| Compound | Case | Functional | Remark | Result |
|---|---|---|---|---|
| gaseous CH3CH2OCO | - | ωB97M-V//ωB97X-D3(BJ) | not checked against measurements | adiabatic ionisation energy 6.94 eV |
| gaseous WCl4⁺ | cation of: tungsten tetrachloride | ωB97M-V//ωB97X-D3(BJ) | - | ground-state multiplicity 2 |
| clean Si(001)-2x1 with its in-plane lattice constant changed by +3.0% | reaction C (adatom) + Si (top layer) → C (top layer) + Si (adatom) (an adatom's exchange into the top layer), 2.51 nm² cell | transition-state theory on rev-vdW-DF2//r2SCAN+rVV10 | not checked against measurements; a bare dimer is flat rather than buckled in some state; on this stretched face a flat dimer may be lower | log10 of k in 1/s for the activated step at a temperature of 400 °C 6.5; log10 of k in 1/s for the activated step at a temperature of 600 °C 8.0; log10 of k in 1/s for the activated step at a temperature of 800 °C 9.0; log10 of k in 1/s for the activated step at a temperature of 1000 °C 9.7 |
| wurtzite ZnO co-doped with Li (16.7% of cation sites) and Al (16.7% of cation sites) | stress-free, one quasi-random Zn32Li8Al8O48 cell | DFT-PBEsol | not checked against measurements | longitudinal wave velocity along the c axis at constant electric displacement 6.28 km/s |